| formula | space group | case | functional | remark | net p spin on the atom (in its PAW sphere) [electrons] |
|---|---|---|---|---|---|
| sapphire (Al$_2$O$_3$) | - | indium substitutional on aluminum, charge -1, spin 1/2, about C3 symmetry, nucleus: O with 3 Al at 1.82 to 1.93 Å and 1 In at 2.34 Å, 2.34 Å from the atom with the most spin, mean of 3 alike | HSE | this charge is never the stable one | 0.014 |
| monoclinic Ga$_2$O$_3$ | - | complex formed by a missing oxygen atom and a nitrogen substitutional on oxygen, charge 0, spin 1/2, on the O site with 3 Ga at a mean 1.91 Å and the O site with 4 Ga at a mean 2.01 Å, about Cs symmetry, nucleus: O with 3 Ga at 1.84 to 1.95 Å, 3.25 Å from the atom with the most spin, mean of 2 alike | HSE | this charge is never the stable one | 0.008 |
| β-Si$_3$N$_4$ | - | silicon-on-nitrogen antisite, charge +2, spin 1/2, on the N site with 3 Si at a mean 1.73 Å, about C1 symmetry, nucleus: N with 3 Si at 1.68 to 1.75 Å, 3.03 Å from the atom with the most spin | HSE | - | 0.067 |
| monoclinic HfO$_2$ | - | cobalt interstitial, charge +1, spin 1, about Ci symmetry, nucleus: O with 1 Co at 2.00 Å and 3 Hf at 2.09 to 2.17 Å, 2.0 Å from the atom with the most spin, mean of 2 alike | HSE | - | 0.023 |
| alpha-quartz SiO2 | P3221 | C on Si's site next to interstitial Cu, charge +2, spin 1/2, about C1 symmetry, nucleus: O with 2 Si at 1.67 to 1.68 Å and 1 Cu at 1.94 Å, 1.94 Å from the atom with the most spin | HSE | - | 0.016 |
| tetragonal SrTiO3 | I4/mcm | Cu on Ti's site, charge -2, spin 1/2, about C1 symmetry, nucleus: O with 1 Ti at 1.81 Å, 1 Cu at 2.10 Å and 4 Sr at 2.59 to 2.87 Å, 2.1 Å from the atom with the most spin, mean of 2 alike | HSE | some of the distortion may be the host's own | 0.009 |
| rutile (TiO$_2$) | - | missing titanium atom, charge -1, spin 1/2, about C1 symmetry, nucleus: O with 1 O at 1.30 Å and 1 Ti at 2.24 Å, part of the defect and with the most spin | HSE | this charge is never the stable one; the state is in doubt | 0.463 |
| HfZrO4 | Pc | Cu on Hf's site, polar orthorhombic phase, Hf and Zr in alternate (001) planes, charge +2, spin 3/2, about C1 symmetry, nucleus: O with 1 Hf at 2.04 Å, 1 Zr at 2.15 Å and 1 O at 2.31 Å, 2.88 Å from the atom with the most spin | HSE | a lower, rearranged state exists | 0.589 |
| ZnGaInO$_4$ | P2/m | complex formed by interstitial oxygen and a magnesium substitutional on zinc, Ga and Zn ordered in rows, charge +1, spin 1/2, about Cs symmetry, nucleus: O with 2 Ga at 1.86 to 2.14 Å, 1 Mg at 1.97 Å and 1 Zn at 1.98 Å, 2.58 Å from the atom with the most spin, mean of 2 alike | HSE | - | 0.025 |
| bixbyite In$_2$O$_3$ | Ia$\bar{3}$ | sodium substitutional on indium, charge -1, spin 1/2, on the In site with 6 O at a mean 2.18 Å, about C1 symmetry, nucleus: O with 3 In at 2.16 to 2.40 Å and 1 Na at 2.48 Å, with the most spin | HSE | this charge is never the stable one | 0.667 |
| wurtzite ZnO | - | selenium substitutional on oxygen, charge +1, spin 1/2, about C1 symmetry, nucleus: O with 4 Zn at 1.95 to 1.99 Å, 3.29 Å from the atom with the most spin | HSE | - | 0.038 |
| w-AlN | - | nitrogen-on-aluminum antisite, charge -3, spin 1/2, about C1 symmetry, nucleus: N with 1 N at 1.34 Å and 2 Al at 1.81 Å, 1.34 Å from the atom with the most spin | HSE | - | 0.256 |
| baddeleyite (ZrO$_2$) | - | silicon substitutional on zirconium, charge -1, spin 1/2, about C1 symmetry, nucleus: O with 1 Si at 1.67 Å and 2 Zr at 2.12 to 2.20 Å, 1.67 Å from the atom with the most spin | HSE | - | 0.042 |
| A-type La$_2$O$_3$ | - | complex formed by a missing oxygen atom and a missing oxygen atom, charge -3, spin 3/2, on the O site with 4 La at a mean 2.39 Å and the O site with 4 La at a mean 2.39 Å, about C2h symmetry, nucleus: O with 4 La at 2.31 to 2.42 Å, 2.4 Å from the atom with the most spin, mean of 4 alike | HSE | the ground state is unsure | 0.022 |
| Si2N2O | Cmc21 | Al on Si's site, charge 0, spin 1/2, about C1 symmetry, nucleus: O with 2 Si at 1.61 to 1.64 Å, 2.72 Å from the atom with the most spin | HSE | - | 0.024 |